{"formula": "ion-pair dissociation of gaseous Zn(OAc) into Zn⁺ and OAc⁻ by electron impact", "xc": "CCSD(T)//ωB97X-D3(BJ)", "remark": "not checked against measurements", "reaction threshold energy from thermochemistry at 0 K [eV]": 8.37}
{"formula": "gas-phase dissociative electron attachment e⁻ + CuCl(NMe3) → Cu(NMe3) + Cl⁻", "xc": "PBE0-D3(BJ)//ωB97X-D3(BJ)", "remark": "not checked against measurements", "reaction threshold energy from thermochemistry at 0 K [eV]": 1.40}
{"formula": "the gas-phase dissociative ionization e⁻ + WF3Cl3 → WF3Cl2 + Cl⁺ + 2 e⁻", "xc": "B2GP-PLYP-D3(BJ)//ωB97X-D3(BJ)", "remark": "not checked against measurements", "reaction threshold energy from thermochemistry at 0 K [eV]": 15.64}
{"formula": "the gas-phase dissociative electron attachment e⁻ + CrF4 → CrF3⁻ + F", "xc": "PBE0-D3(BJ)//ωB97X-D3(BJ)", "remark": "not checked against measurements", "reaction threshold energy from thermochemistry at 0 K [eV]": 1.41}
{"formula": "gas-phase dissociative ionization e⁻ + TaCl3(NEtMe) → TaCl2(NEtMe) + Cl⁺ + 2 e⁻", "xc": "PBE0-D3(BJ)//ωB97X-D3(BJ)", "remark": "not checked against measurements; a ground state's spin is unsure", "reaction threshold energy from thermochemistry at 0 K [eV]": 17.69}
{"formula": "gas-phase DEA reaction TeO2(OH) + e⁻ → TeO(OH) + O⁻", "xc": "ωB97M-V//ωB97X-D3(BJ)", "remark": "not checked against measurements", "reaction threshold energy from thermochemistry at 0 K [eV]": 1.03}
{"formula": "gas-phase DI process e⁻ + TaCl(NH2) → 2e⁻ + TaCl⁺ + NH2", "xc": "ωB97M-V//ωB97X-D3(BJ)", "remark": "not checked against measurements; a ground state's spin is unsure; spin-contaminated", "reaction threshold energy from thermochemistry at 0 K [eV]": 12.20}
{"formula": "electron-induced dipolar dissociation of gaseous GeHF3 into F⁻ and GeHF2⁺", "xc": "PBE0-D3(BJ)//ωB97X-D3(BJ)", "remark": "not checked against measurements", "reaction threshold energy from thermochemistry at 0 K [eV]": 11.09}
{"formula": "gas-phase dissociative ionization e⁻ + SiCl3(OMe) → SiCl2(OMe)⁺ + Cl + 2 e⁻", "xc": "ωB97M-V//ωB97X-D3(BJ)", "remark": "not checked against measurements", "reaction threshold energy from thermochemistry at 0 K [eV]": 12.04}
{"formula": "gas-phase dissociative electron attachment e⁻ + In(acac) → In + acac⁻", "case": "acac: acetylacetonato", "xc": "r²SCAN-D4//ωB97X-D3(BJ)", "remark": "not checked against measurements", "reaction threshold energy from thermochemistry at 0 K [eV]": 1.16}
{"formula": "gas-phase dissociative electron attachment e⁻ + iPrCpH → C7H9⁻ (SMILES C[CH]C1=CC=CC1) + CH3", "case": "parent molecule: 1-isopropylcyclopentadiene", "xc": "ωB97M-V//ωB97X-D3(BJ)", "remark": "not checked against measurements", "reaction threshold energy from thermochemistry at 0 K [eV]": 2.40}
{"formula": "gas-phase electron–MoOF2 collision process yielding the MoF2⁺ fragment ion, a neutral O atom and 2 free electrons", "xc": "B2GP-PLYP-D3(BJ)//ωB97X-D3(BJ)", "remark": "not checked against measurements", "reaction threshold energy from thermochemistry at 0 K [eV]": 15.69}
{"formula": "the gas-phase dissociative ionization e⁻ + GaCl2I → GaClI⁺ + Cl + 2 e⁻", "xc": "ωB97M-V//ωB97X-D3(BJ)", "remark": "not checked against measurements", "reaction threshold energy from thermochemistry at 0 K [eV]": 11.76}
{"formula": "gas-phase dissociative ionization e⁻ + W(NtBu)2(NMe2)2 → W(NtBu)(NMe2)2 + NtBu⁺ (rearranged) + 2 e⁻", "xc": "B2GP-PLYP-D3(BJ)//ωB97X-D3(BJ)", "remark": "not checked against measurements", "reaction threshold energy from thermochemistry at 0 K [eV]": 11.71}
{"formula": "electron-induced dipolar dissociation of gaseous BClI into I⁻ and BCl⁺", "xc": "ωB97M-V//ωB97X-D3(BJ)", "remark": "not checked against measurements", "reaction threshold energy from thermochemistry at 0 K [eV]": 8.70}
{"formula": "the gas-phase dissociative electron attachment e⁻ + AlMe2(OMe) → AlMe(OMe) + CH3⁻", "xc": "r²SCAN-D4//ωB97X-D3(BJ)", "remark": "not checked against measurements", "reaction threshold energy from thermochemistry at 0 K [eV]": 3.37}
{"formula": "the gas-phase dissociative ionization e⁻ + W(CO)3 → W(CO)2⁺ + CO + 2 e⁻", "xc": "B2GP-PLYP-D3(BJ)//ωB97X-D3(BJ)", "remark": "not checked against measurements; a ground state's spin is unsure", "reaction threshold energy from thermochemistry at 0 K [eV]": 10.51}
{"formula": "the gas-phase ion-pair formation e⁻ + GeHBr → GeBr⁺ + H⁻ + e⁻", "xc": "ωB97M-V//ωB97X-D3(BJ)", "remark": "not checked against measurements", "reaction threshold energy from thermochemistry at 0 K [eV]": 9.24}
{"formula": "gas-phase ion-pair formation e⁻ + Si(iBu)F3 → SiF3⁻ + iBu⁺ (rearranged) + e⁻", "xc": "PBE0-D3(BJ)//ωB97X-D3(BJ)", "remark": "not checked against measurements", "reaction threshold energy from thermochemistry at 0 K [eV]": 8.20}
{"formula": "gas-phase electron–CS2 collision process yielding the CS⁺ fragment ion, a neutral S atom and 2 free electrons", "xc": "r²SCAN-D4//ωB97X-D3(BJ)", "remark": "not checked against measurements", "reaction threshold energy from thermochemistry at 0 K [eV]": 16.24}
{"formula": "Br⁺ + Sn + 2e⁻ channel in the electron ionization of gas-phase SnBr", "xc": "CCSD(T)//ωB97X-D3(BJ)", "remark": "not checked against measurements; an atom's spin-orbit lowering may be too small", "reaction threshold energy from thermochemistry at 0 K [eV]": 14.96}
{"formula": "the gas-phase dissociative ionization e⁻ + GaCl2(NSi2H6) → GaCl2 + NSi2H6⁺ (rearranged) + 2 e⁻", "xc": "B2GP-PLYP-D3(BJ)//ωB97X-D3(BJ)", "remark": "not checked against measurements", "reaction threshold energy from thermochemistry at 0 K [eV]": 9.76}
{"formula": "gas-phase ion-pair formation e⁻ + SiMe4 → SiMe3⁺ + CH3⁻ + e⁻", "xc": "r²SCAN-D4//ωB97X-D3(BJ)", "remark": "not checked against measurements", "reaction threshold energy from thermochemistry at 0 K [eV]": 10.05}
{"formula": "dissociative electron attachment to gas-phase ZnCl(OCH2CF3) producing ZnCl⁻ and OCH2CF3", "xc": "r²SCAN-D4//ωB97X-D3(BJ)", "remark": "not checked against measurements", "reaction threshold energy from thermochemistry at 0 K [eV]": 1.50}